{"formula": "monoclinic HfO2", "sg": "P21/c", "case": "Br on O's site, on the O site with 3 Hf neighbours at a mean 2.08 Å, net spin 0 μB at charge +1 and 1 μB at charge 0", "xc": "r²SCAN", "mass-weighted displacement ΔQ between the charge states (+1/0) [amu^½ Å]": 2.08, "largest displacement of an atom between the charge states (+1/0) [Å]": 0.16}